First-principles data

Tl2Co(SO4)2·6H2O in P21/c, monoclinic by r2SCAN+U → shortest H–O bond length 0.98 Å, shortest S–O bond length 1.48 Å, shortest Co–O bond length 2.05 Å, shortest Tl–O bond length 2.78 Å
WC-type tantalum(III) nitride by DFT-r2SCAN → shortest Ta–N bond length 2.23 Å
CuC4ONH7Cl in C2/m by r2SCAN+rVV10 → shortest H–C bond length 1.09 Å, shortest C–O bond length 1.14 Å, shortest N–C bond length 1.47 Å, shortest Cu–C bond length 1.78 Å, shortest Cu–Cl bond length 2.36 Å
Ga3 La2 Mg1 Pd4 in P-4m2, tetragonal by DFT-r2SCAN → shortest Pd–Ga bond length 2.53 Å, shortest Mg–Pd bond length 2.63 Å, shortest La–Ga bond length 3.32 Å
Mo1 Ti3 in Fm-3m, cubic by DFT-r2SCAN → shortest Ti–Mo bond length 2.78 Å, minimum Ti–Ti interatomic distance 2.78 Å
Cd1 Hg2 in I4/mmm, tetragonal by DFT-r2SCAN → shortest Hg–Cd bond length 2.86 Å
WPd6Cu in P4/mmm by DFT-r2SCAN → minimum Pd–Pd interatomic distance 2.71 Å, shortest W–Pd bond length 2.71 Å, shortest Pd–Cu bond length 2.75 Å
C26H32N4O8Zn in P-1, triclinic by r2SCAN+rVV10 → shortest H–O bond length 0.99 Å, shortest N–H bond length 1.02 Å, shortest H–C bond length 1.08 Å, shortest C–O bond length 1.22 Å, minimum C–C interatomic distance 1.39 Å, shortest N–Zn bond length 2.07 Å
BaPtIn2Ge in I4mm by DFT-r2SCAN → shortest Pt–Ge bond length 2.47 Å, shortest Pt–In bond length 2.73 Å, shortest Ba–Ge bond length 3.45 Å
CsGaCrF6 in Imma by r2SCAN+U → shortest Ga–F bond length 1.87 Å, shortest Cr–F bond length 1.97 Å, shortest Cs–F bond length 3.11 Å
Nb6 Pd1 Ru1 in I4/mmm, tetragonal by DFT-r2SCAN → minimum Nb–Nb interatomic distance 2.81 Å, shortest Nb–Pd bond length 2.81 Å, shortest Nb–Ru bond length 2.81 Å
Al2 B2 Mn3 in Cmmm, orthorhombic by DFT-r2SCAN → minimum B–B interatomic distance 1.75 Å, shortest Mn–B bond length 2.24 Å, shortest Al–B bond length 2.30 Å, shortest Mn–Al bond length 2.59 Å